Compound & Space group & Method & Result \\
\hline
MgCd₂Se₂S & Cmc2₁, No. 36 & r²SCAN+rVV10 & m_h* (∥ a) 1.1 m₀; hole effective mass along the b axis 1.3 m₀; hole effective mass along the c axis 1.8 m₀ \\
K₂Fe(SO₄)F₃ & Pbcn, No. 60 & r²SCAN+U & hole effective mass along the b axis 10 m₀; hole effective mass along the c axis 12 m₀ \\
Li₂TiVO₄ & P2/m, No. 10 & r²SCAN+U & hole effective mass along the b axis 2.1 m₀; m_h* along [101] 3.9 m₀ \\
LiCu2VSe4 & P-42m & r2SCAN & m_h (∥ ab) 0.48 m₀ \\
GdLuV2O8 & I-4m2 & r2SCAN & m_h (∥ ab) 4.5 m₀; hole effective mass along the c axis 8.0 m₀ \\
CoMn3(PO4)4 & Pm & r²SCAN+U & hole effective mass along the b axis 0.69 m₀; hole band mass in a direction inclined at 9° to [100] 5.5 m₀; effective mass of holes at 9° to the ab-plane normal 8.8 m₀ \\
CuRhSe2 & P21/m & r2SCAN & hole band mass in a direction inclined at 8° to [100] 1.3 m₀; effective mass of holes at 8° to the ab-plane normal 1.9 m₀; hole effective mass along the b axis 2.3 m₀ \\
RbNa₂GeF₈ & P2/m, No. 10 & r2SCAN & hole effective mass at 15 degrees from the crystallographic c direction 15 m₀; hole effective mass at 15 degrees from the direction perpendicular to the bc plane 28 m₀ \\
K₃CoO₃ & P6₃/m, No. 176 & r²SCAN+U & m_h (∥ ab) 14 m₀ \\
SrGeF₄ & P4/nmm, No. 129 & r²SCAN+rVV10 & m_h (∥ ab) 2.3 m₀ \\
C₁₃H₁₁CdCl₂NO₅ & P2₁, No. 4 & r²SCAN+rVV10 & hole effective mass along the b axis 11 m₀; hole effective mass at 4 degrees from the crystallographic c direction 12 m₀; hole effective mass at 4 degrees from the direction perpendicular to the bc plane 29 m₀ \\
Sn₂VBr₆ & P2₁/c, No. 14 & r²SCAN+U+rVV10 & effective mass of holes at 5° to the ab-plane normal 7.3 m₀; hole effective mass along the b axis 8.0 m₀; hole band mass in a direction inclined at 5° to [100] 12 m₀ \\
TlCo₂CrCl₈ & R3̄, No. 148 & r²SCAN+U+rVV10 & m_h (∥ ab) 5.2 m₀; hole effective mass along the c axis 20 m₀ \\
C₂H₅AgN₂O₅ & P2₁, No. 4 & r²SCAN+rVV10 & hole band mass in a direction inclined at 2° to [100] 1.2 m₀; effective mass of holes at 2° to the ab-plane normal 9.0 m₀ \\
Mg₃₀NiVO₃₂ & P4/mmm, No. 123 & r²SCAN+U & hole effective mass along the c axis 40 m₀ \\
Tl₂TmYSe₄ & P2/m, No. 10 & r²SCAN+rVV10 & hole effective mass perpendicular to the ab plane 0.16 m₀; m_h* (∥ a) 0.46 m₀; hole effective mass along the b axis 0.46 m₀ \\
C10H10FN2O2V & C2/c & r²SCAN+rVV10 & m_h* at 7° from [101̄] 17 m₀ \\
C₂H₁₀Cl₂N₂Pt & P4/mnc, No. 128 & r²SCAN+rVV10 & m_h (∥ ab) 21 m₀; hole effective mass along the c axis 0.20 m₀ \\
Ba2CuMgMo2F14 & C2/c & r²SCAN+U & hole effective mass at 19 degrees from the direction perpendicular to the bc plane 35 m₀ \\
BaSrMgTe₃ & Pnma, No. 62 & r²SCAN+rVV10 & hole effective mass along the c axis 0.76 m₀; m_h* (∥ a) 0.98 m₀; hole effective mass along the b axis 1.6 m₀ \\
Am₂O₂(CO₃) & Cmcm, No. 63 & r2SCAN & hole effective mass along the c axis 3.3 m₀; hole effective mass along the b axis 11 m₀; m_h* (∥ a) 12 m₀ \\
rhombohedral BaTiO₃ & - & r2SCAN & m_h (∥ ab) 2.1 m₀; hole effective mass along the c axis 2.0 m₀ \\
RbAgZrTe₃ & P2₁/m, No. 11 & r²SCAN+rVV10 & hole effective mass along the b axis 0.19 m₀; m_h* along [101] 0.89 m₀; m_h* at 13° from [101̄] 4.9 m₀ \\
Li₂MgTiO₄ & I4̄m2, No. 119 & r2SCAN & m_h (∥ ab) 1.2 m₀; hole effective mass along the c axis 9.2 m₀ \\